Formula, Symmetry, Theory, Remark, Result
CaNiO3, Pnma, r2SCAN+U, -, largest atomic moment 0.81 μB; magnetisation 0.00 T; size of the spin polarisation at Fermi level 100 %; lead of parallel spins over the best other order 55 meV per magnetic atom
Gd2Th2UO10, R-3m, DFT-r2SCAN, -, largest atomic moment 6.85 μB; magnetisation 0.00 T; lead of parallel spins over the best other order -1 meV per magnetic atom
rhombohedral CrGe12Na3Te16, R3m, DFT-r2SCAN, the magnetic order is undecided, largest atomic moment 3.18 μB; magnetisation 0.00 T; size of the spin polarisation at Fermi level 0.00 %; lead of parallel spins over the best other order -1 meV per magnetic atom
Nd3MnSi5, P-62m, DFT-r2SCAN, 4f moments left out, largest atomic moment 3.18 μB; magnetisation 0.19 T; size of the spin polarisation at Fermi level 9 %; lead of parallel spins over the best other order 4 meV per magnetic atom
Mn2IrAu, P4/nmm, DFT-r2SCAN, -, largest atomic moment 3.90 μB; magnetisation 0.00 T; size of the spin polarisation at Fermi level 0.00 %; lead of parallel spins over the best other order -231 meV per magnetic atom
orthorhombic AgBa3F48P8, Amm2, HSE06+D3, the magnetic order is undecided, largest atomic moment 0.64 μB; magnetisation 0.01 T
hexagonal Ba2Sb3Sr3, P6_3/mcm, r2SCAN+rVV10, the magnetic order is undecided, largest atomic moment 0.05 μB; magnetisation 0.03 T; size of the spin polarisation at Fermi level 4 %
rhombohedral NiPt2, R-3m, DFT-r2SCAN, -, largest atomic moment 1.17 μB; magnetisation 0.00 T; size of the spin polarisation at Fermi level 0.00 %; lead of parallel spins over the best other order -17 meV per magnetic atom